wurtzite MgSe by G0W0 from r2SCAN -> calculated E_g,dir − E_g (G0W0, no excitonic effects) 0.00 eV
orthorhombic Bi1 Fe1 O3 [#54] by r2SCAN+rVV10 -> D_calc 6.42 g/cm3, formation energy ΔE_cp relative to the most competing phases 230 meV per atom, E_coh per atom 4.52 eV/atom; vs measured: Bi1 Fe1 O3 (perovskite, R3c): density = 8.331 g/cm³ (from unit-cell volume)
orthorhombic K1 Na1 Sn1 Zn1 [#59] by r2SCAN+rVV10 -> D_calc 3.37 g/cm3, formation energy ΔE_cp relative to the most competing phases 50 meV per atom, E_coh per atom 1.99 eV/atom
orthorhombic Cd5 F5 K2 Na3 O5 [#25] by r²SCAN -> volume per atom 13.8 A^3/atom
tetragonal Be2 Ca1 N2 [#140] by PBE -> magnetization M 0.00 Bohr magnetons per atom
LaCeNi2P2 [P-3m1] by r²SCAN -> D_calc 6.86 g/cm3, formation energy ΔE_cp relative to the most competing phases 0 meV per atom, E_coh per atom 5.27 eV/atom, total DOS at the Fermi energy 0.51 per eV per atom
Y8Ge3I8 [R-3m] by PBE -> volume per atom 36.9 A^3/atom
double perovskite La2MgGeO6 by r²SCAN -> magnetization M 0.00 Bohr magnetons per atom
SnBiAsTe [R-3m] by r2SCAN+rVV10 -> volume per atom 28.8 A^3/atom
orthorhombic Co1 F4 Li1 [#30] by PBE+U -> formation enthalpy -2.52 eV/atom
orthorhombic Mg3 Na2 Pb2 [#72] by r²SCAN -> D_calc 4.90 g/cm3, formation energy ΔE_cp relative to the most competing phases -9 meV per atom, E_coh per atom 2.07 eV/atom, total DOS at the Fermi energy 0.01 per eV per atom
orthorhombic In3 N5 Y2 [#36] by r²SCAN -> magnetization M 0.00 Bohr magnetons per atom
cubic Na1 P1 Zn1 [#216] by HSE06 -> volume per atom 18.9 A^3/atom
Ni2In-type Rb2S [#194] by r2SCAN+rVV10 -> shear modulus G 10 GPa, Young's modulus E 26 GPa
orthorhombic Br2 Cl1 Mo1 [#36] by r2SCAN+rVV10 -> magnetization M 0.00 Bohr magnetons per atom
orthorhombic B1 Cr1 O3 [#62] by r2SCAN+U -> maximum on-site magnetic moment 2.44 μB, saturation magnetization 0.00 T, ferromagnetic stabilization energy relative to the lowest competing magnetic order -1 meV per magnetic atom